Computed values

ordered ScHf0.5Zr1.5Zn3 (I4mm) (-2% isotropic strain within the (001) plane) was studied in PET-OMat-S (machine-learned potential), where its E_strain equals 2.562 meV/atom and its mean in-plane normal stress in the tension-positive convention equals -1.016 GPa.
Within r2SCAN+SOC, ordered Sc0.2In0.6Al0.2N (Imm2) (+3% isotropic strain within the (001) plane) is found to have an E_strain of 10.24 meV/atom and a mean in-plane normal stress in the tension-positive convention of 3.726 GPa.
L21 UNi2In (+2.4% isotropic strain within the (001) plane) was studied in SevenNet-l3i5 (machine-learned potential), where its E_strain equals 10.36 meV/atom and its mean in-plane normal stress in the tension-positive convention equals 4.059 GPa.
chalcopyrite-type ZnSnSb2 (uniaxial strain ∥ [110]: +2.4%, transverse dimensions constant) was studied in r2SCAN, where its E_strain equals 4.774 meV/atom and its stress along the uniaxial loading direction (positive for tension) equals 1.964 GPa.